Computed values

[transition-state theory on HSE06-D3(BJ)//r²SCAN+rVV10 (no better than guessing on published processes)] Si(100)-(2×1), with one H on each dimer atom versus amorphous SiO2 with 4.1 OH per nm², initial uptake of dimethylbis(methylcyclopentadienyl)hafnium with no inhibitor, precursor at 10 Pa (remark: r2SCAN+rVV10 missed its lab check on sticking probabilities; first steps on ideal surfaces, not a film's selectivity; one patch of a glass that a learned potential made; the slab has a lower form; this approach missed its lab check on selectivity): base-10 logarithm of the ratio of uptake rates on H-passivated Si versus SiO2 at 150 °C = -9.4, base-10 logarithm of the ratio of uptake rates on H-passivated Si versus SiO2 at 250 °C = -7.8, base-10 logarithm of the ratio of uptake rates on H-passivated Si versus SiO2 at 350 °C = -6.5
[r²SCAN ΔSCF on HSE06 geometries] all-amorphous SiO2-on-InGaZnO4 stack, Si atom (bonded to 1 H at 1.53 Å and 3 O at 1.60 to 1.61 Å; bonded to the added H; 1.2 Å into the amorphous SiO2 from the interface) at an O vacancy with added H (charge +1; 0.4 Å into the amorphous SiO2 from the interface) in a stack (remark: atoms' shifts narrowly missed their lab check; one small model of the interface; the frozen core made Si's shifts 12% too large in test molecules): change in the same atom's Si 2p binding energy on introducing the defect = 0.35 eV
[LAK] Sc3Ni4Si4 (Immm), r2SCAN structure, axes a < b < c: Sharvin conductance per unit area through the (001) plane = 0.317 ×10¹⁵ S/m², Sharvin conductance per unit area through the (100) plane = 0.399 ×10¹⁵ S/m², Sharvin conductance per unit area through the (010) plane = 0.252 ×10¹⁵ S/m², Sharvin conductance per unit area through the (110) plane = 0.368 ×10¹⁵ S/m², Sharvin conductance per unit area through the (101) plane = 0.391 ×10¹⁵ S/m², Sharvin conductance per unit area through the (011) plane = 0.272 ×10¹⁵ S/m²
[HSE06] bixbyite In2O3 (Ia-3), interstitial O, charge +1, spin 1/2, about C1 symmetry, nucleus: In with 6 O at 2.08 to 2.21 Å, 3.15 Å from the atom with the most spin (remark: the isotropic part lacks core polarization): isotropic hyperfine coupling constant a_iso for ¹¹⁵In = -26.1 MHz, axial hyperfine parameter b for indium-115 (with A∥ = a + 2b) = -0.36 MHz